Computed values

the study of adsorption in BEEF-vdW (on RPBE's structures) gives a (100) slab of Ag3 Cd1 Ga2 Te6 (Pm) (slab: large) a BEEF-vdW ensemble standard deviation of the COOH adsorption energy of 0.23 eV, a BEEF-vdW ensemble standard deviation of the HCOO adsorption energy of 0.27 eV and a BEEF-vdW ensemble uncertainty in the adsorption energy difference between COOH and HCOO of 0.16 eV. the study of adsorption in BEEF-vdW (on RPBE's structures) predicts that the (001) surface of Ni5Ga2C (Cmm2) (slab: large) has a BEEF-vdW ensemble standard deviation of the COOH adsorption energy of 0.23 eV, a BEEF-vdW ensemble standard deviation of the HCOO adsorption energy of 0.31 eV and a BEEF-vdW ensemble uncertainty in the adsorption energy difference between COOH and HCOO of 0.21 eV.